When SrH₂O in #11 is calculated with an estimate of Ce³⁺'s light (r2SCAN+U ΔSCF and a learned potential's force constants), the estimated Stokes shift of Ce³⁺ is 0.72 eV and the estimated width of each of Ce³⁺'s two emission bands at 300 K is 393 meV.

We ran DFT-r2SCAN on C54 TiSi2 in Fddd and found that its density is 4.12 g/cm³, its energy above competing phases is 24 meV/atom, its cohesive energy is 5.19 eV/atom and its states at Fermi level is 0.35 per eV per atom. In experiments on it, the density is 4.12 g/cm³ (X-ray density).

We ran DFT-r2SCAN on Co₄MnGe₆ in #164 and found that its spin polarisation of the current, negative for the minority spin is 0.00 %, its lowest plasma frequency of any direction is 1.22 eV, its highest plasma frequency of any direction is 3.46 eV, its resistivity times mean free path is 22.1 10⁻¹⁶ Ω m², its resistivity times mean free path, along the best axis is 15.6 10⁻¹⁶ Ω m² and its resistivity times mean free path, along the worst axis is 130.1 10⁻¹⁶ Ω m².

When ZrSrSe₃ in #62 is calculated with HSEsol, the volume is 25.1 Å³ per atom.

When a helium interstitial defect in Al₂Co in #227 is calculated with DFT-r2SCAN, the binding energy of one added He atom is -2.71 eV, the volume that one added He atom takes up is 7.9 Å³ and the change of the cell's net moment with one He atom added is 0.00 μB.

We ran DFT-r2SCAN on the (210) surface of CdBe4Te5 in I-4 and found that its surface energy is 0.37 J/m².

When Al₂Er (331) in #227 is calculated with DFT-r2SCAN, the work function is 3.53 eV.

When open-framework Si (Si24) is calculated with DFT-r2SCAN, the magnetic moment is 0.00 μB per atom.

When Pd₆YCa in #123 is calculated with DFT-r2SCAN, the computed band gap is 0.00 eV.

When K2Ga4O7 in P21/c is calculated with r2SCAN+rVV10, averaged at 300 K, the mean hole mass is 8.77 mₑ.

We ran r2SCAN+U on Co₃Cr₄P₆O₂₄ in #2 and found that its density is 3.96 g/cm³ and its energy above competing phases is -8 meV/atom.

When Hg₃MgS₄ in #121 is calculated with DFT-HSE06, the computed band gap is 1.35 eV.